r²SCAN run on Ca3Pt4As4 (Pmmm) finished: heat of formation = -0.99 eV/atom